First-principles data

According to r²SCAN, rutile GeO2 (P42/mnm) with Mo on 2.08% of the Ge sites (7.5×10²⁰ cm⁻³) (periodic array of neutral dopants, at the undoped r2SCAN lattice, no spin-orbit coupling) (remark: not checked against measurements; other states lie between the host-like edges) has a computed Δ(EC − EV) on doping for the host-like band edges of 0.106 eV.

At the r²SCAN level, the F_C-Mg_Si associate in 4H-CSi in P6₃mc (4H polytype, -1 charge state, at the C site with 4 Si neighbors at 1.89 Å and the Si site with 4 C neighbors at 1.89–1.90 Å) shows a mean QTAIM charge q(Si) of 2 atoms 3.2 Å from the centre of the defect of 2.73 e, a Bader charge of one Si atom 3.4 Å from the defect center of 2.75 e, a mean QTAIM charge q(Si) of 2 atoms 3.7 Å from the centre of the defect of 2.73 e, a Bader charge of one Si atom 3.8 Å from the defect center of 2.74 e and a Bader charge of one C atom 3.8 Å from the defect center of -2.75 e.

According to HSE06 + transition-state theory with a kT/h prefactor, an O vacancy near the interface of amorphous SiO2 on β-Ga2O3(-201) (1.7 Å into the β-Ga2O3 from interface 1, total charge +2, reaction: H in the O vacancy + H on a nearby anion → the vacancy + H2) (remark: one path at one site in one model; the reactants have a lower arrangement; not checked against measurements) has a decadic logarithm of the forward rate constant in 1/s, corrected for zero-point energy, at 125 °C of 0.4 and a decadic logarithm of the forward rate constant in 1/s, corrected for zero-point energy, at 400 °C of 5.8.

According to GGA-PBEsol, diffusion of the pair of substitutional Cl and a vacancy on Rh sites along the Σ3 (112)[1-10] symmetric tilt grain boundary in CsCl-type RhAl (remark: not checked against measurements) has an activation energy for migration along [11̄0] of 4.26 eV.